First-principles data

| crystal | space group | system | observed | functional | remark | result |
|---|---|---|---|---|---|---|
| Sn4S7Se | R3m | - | - | PBE | without LO-TO splitting | highest zone-center phonon 300 cm⁻¹ |
| Cd2HgS3 | P3m1 | (0001) biaxial strain, ε = +2% | - | LDA | - | energy relative to the unstrained cell 6.291 meV/atom; mean in-plane stress, positive in tension 2.028 GPa |
| FeCoPtNi | Pmmm | (010) biaxial strain, ε = -1.6% | - | PBEsol | - | volume 11.7 Å³ per atom |
| Hf2Zr3TiN6 | P3m1 | - | - | PBEsol | - | density of states within about 0.4 eV of the Fermi level 0.334 states/eV per atom |
| CoNiCu | P3m1 | - | - | PBE | - | magnetic moment 0.72 μB per atom |
| WMoO4 | P-3m1 | - | - | r²SCAN | doubtful: it includes the strain energy of another functional's geometry | formation energy -2.04 eV per atom |
| CdSiAs2 | P3m1 | constrained to the PbSiAs2 lattice | - | LDA | - | density of states within about 0.2 eV of the Fermi level 0.362 states/eV per atom; mean Fermi velocity 2.897 10⁵ m/s |
| AuCl | - | nanosheet | - | revPBE+D3(BJ) | - | ionization energy 5.68 eV |
| Sr2ZrRuO6 | P4/mbm | - | - | PBE | - | density of states within about 0.4 eV of the Fermi level 0.367 states/eV per atom |
| rock-salt TiN | Fm-3m | - | longitudinal speed of sound 9.4 km/s (Brillouin scattering), transverse speed of sound 5.72 km/s (Brillouin scattering), Debye temperature 650 K | GFN1-xTB (tight binding) | - | longitudinal speed of sound in a polycrystal 8.157 km/s; transverse speed of sound in a polycrystal 4.282 km/s; elastic Debye temperature 681.1 K |
| PbCaHf2O6 | P4/mmm | - | - | PBEsol | without LO-TO splitting | highest zone-center phonon 855 cm⁻¹ |
| ZrSiC2 | P63mc | - | - | r²SCAN | - | bulk modulus 164 GPa |
| LiLaRu2O6 | P4/mmm | at a pressure of 20 GPa | - | PBE | - | volume 11.0 Å³ per atom |
| Ti3GeO8 | Cm | - | - | SevenNet-0 (machine-learned potential) | - | formation energy -2.70 eV per atom |
| ZrMoN2 | P4/mmm | - | - | PBE | - | density of states within about 0.2 eV of the Fermi level 0.634 states/eV per atom; mean Fermi velocity 4.989 10⁵ m/s |
| Pt6GeAl | P4/mmm | at a pressure of 1.5 GPa | - | PBEsol | - | density of states within about 0.2 eV of the Fermi level 0.469 states/eV per atom |
| Si2CGe | P3m1 | - | - | LDA | - | formation energy 0.37 eV per atom |
| Au2CuSn3 | C2/m | -3.6% biaxial strain in the (100) plane | - | PET-MAD-S 1.6 (machine-learned potential) | - | volume 20.8 Å³ per atom |
| PtWSe4 | P2/m | - | - | LDA | - | density of states within about 0.2 eV of the Fermi level 0.538 states/eV per atom |
| LaNi2Ge2 | I4/mmm | - | - | PBE | - | formation energy -0.65 eV per atom |
| PbSi9 | I-4m2 | - | - | GFN1-xTB (tight binding) | - | density of states within about 0.2 eV of the Fermi level 0.184 states/eV per atom |
| InGaP2 | Pmn21 | - | Ga0.5In0.5P (alloy, F-43m): band gap 1.9 eV (298 K, direct, disordered, lattice-matched to GaAs, spectroscopic ellipsometry) | PBE | - | theoretical smallest direct gap 0.812 eV |
| Ta2W2MoN5 | C2 | at a pressure of 2 GPa | - | PBE | - | density of states within about 0.2 eV of the Fermi level 0.404 states/eV per atom |
| Mg3Cd3S5Se | P3m1 | constrained to the Mg3Zn3S5Se lattice | - | revPBE | - | electron effective mass 0.21 electron masses |
| Ta2O5 | Cm | +1.5% [001]/[010] shear strain | unstrained Ta2O5 (orthorhombic): band gap 4.1 eV | PW91 | - | theoretical band gap 3.19 eV |
| vacancy-ordered double perovskite Rb2TeBr6 | - | - | - | PBE | - | mean electronic relative permittivity 3.757; long-wavelength refractive index (mean over directions) 1.938; birefringence (extraordinary less ordinary index) 0.000 |
| cubic perovskite BaZrO3 | - | (110) biaxial strain, ε = +2.4% | unstrained BaZrO3 (cubic perovskite, Pm-3m): band gap 5.3 eV | PBE0@PBE | - | theoretical band gap 5.41 eV |
| beta-Si3N4 | - | at a pressure of 7.5 GPa | Si3N4 (γ, spinel, Fd-3m) at ambient pressure: band gap 5.05 eV (direct) | LDA | - | theoretical smallest direct gap 4.450 eV |
| SnGe3S2Se2 | Pm | (001) biaxial strain, ε = +2.4% | - | rVV10 | - | lattice constant a 4.570 Å; lattice constant b 4.014 Å; lattice constant c 11.06 Å; density 4.572 g/cm³; mean distance to the nearest neighbour 2.542 Å; shortest distance from Sn to its first shell of neighbours 2.707 Å |
| Pb2SbTaO6 | P4/mmm | - | - | MACE-MPA-0 (machine-learned potential) | - | volume 14.8 Å³ per atom |
| Nb2SSe3 | P3m1 | - | - | PBE+rVV10L | - | density of states within about 0.2 eV of the Fermi level 0.913 states/eV per atom |
| BaMgCd2O4 | P4/mmm | - | - | MACE-MPA-0 (machine-learned potential) | - | formation energy -1.54 eV per atom |